LiPt₂CuO₆ (R32) | MACE-MPA-0 (machine-learned potential) (remark: without LO-TO splitting) | highest Γ-point phonon frequency 593 1/cm